DFT results

Within r2SCAN+rVV10//rev-vdW-DF2, the reaction C2* → 2 C* on Mo(110) precovered with 10.7 O per nm² (1.12 nm² cell) (remark: the same calculation in rev-vdW-DF2 missed its lab check on clean surfaces' barriers; the layer rearranges into a higher form than its reference, and a lower one may exist; the layer has a lower arrangement that the search missed) is found to have an activation barrier from the adsorbed reactant of 0.84 eV.
Within optB88-vdW//rev-vdW-DF2, Cl atom transfer from adsorbed SiBrCl to the Si-terminated TaSi$_{2}$(10$\bar{1}$2) surface, leaving SiBr* (remark: the same calculation in rev-vdW-DF2 missed its lab check; the saddle is mainly another motion than the bond's breaking) is found to have an activation barrier from the adsorbed reactant of 0.31 eV.
the reaction SiO* → O* + Si* on Ir(111) was studied in rev-vdW-DF2 (remark: this method missed its lab check), where its activation barrier from the adsorbed reactant equals 1.31 eV and its energy of the transition state relative to the gas-phase reactant equals -1.64 eV.
Within optB88-vdW//rev-vdW-DF2, the reaction Ti(Cp)* → Ti* + (Cp)* on N/Ti-terminated TiN(100) (remark: the same calculation in rev-vdW-DF2 missed its lab check; the saddle has no imaginary mode on a rigid slab) is found to have an activation barrier from the adsorbed reactant of 1.66 eV.
Within optB88-vdW//rev-vdW-DF2, the reaction Rh(cyclo[CCHCHCHCH])(C2H4)2* → Rh(C2H4)2* + cyclo[CCHCHCHCH]* on Si-terminated MnP-type RhSi(011) (axes b < a < c) (remark: the same calculation in rev-vdW-DF2 missed its lab check; the saddle has no imaginary mode on a rigid slab; the barrier may be too low, as DFT didn't follow the whole path) is found to have an activation barrier from the adsorbed reactant of 0.86 eV.
Within r2SCAN+rVV10//rev-vdW-DF2, *CH$_{2}$CHCH$_{2}$ → *CH$_{2}$CHCH + *H over Rh(211) (remark: the same calculation in rev-vdW-DF2 missed its lab check; the slab's lower magnetic state isn't used) is found to have an activation barrier from the adsorbed reactant of 0.68 eV.
Within r2SCAN+rVV10//rev-vdW-DF2, the reaction SiN* → N* + Si* on Al/Co-terminated CoAl(110) (remark: the same calculation in rev-vdW-DF2 missed its lab check; the slab's lower magnetic state isn't used) is found to have an activation barrier from the adsorbed reactant of 0.70 eV.
*CH$_{2}$NH$_{2}$ → *CHNH$_{2}$ + *H over W(110) was studied in optB88-vdW//rev-vdW-DF2 (remark: the same calculation in rev-vdW-DF2 missed its lab check), where its activation barrier from the adsorbed reactant equals 0.56 eV.